First-principles data

With r²SCAN, we obtain for Hf1 Ru1 Zr1 [I4mm] a (ρλ)_max (worst transport axis) of 21.0 ×10⁻¹⁶ Ω m².